| Formula | Symmetry | System | Method | Remark | b-direction κph at room temperature from the Peierls–Boltzmann equation at the r²SCAN level, with one element assigned a different atomic mass [W m⁻¹ K⁻¹] | Lattice thermal conductivity along the c axis at room temperature (BTE, r2SCAN, one element's mass modified) [W m⁻¹ K⁻¹] |
|---|---|---|---|---|---|---|
| Si₂Se | No. 63 | temperature: 300, mass of: Se, mass: 28.0 | Boltzmann equation in r2SCAN+rVV10, with Se's mass set to 28 | without scattering by electrons | 2.91 | 46.88 |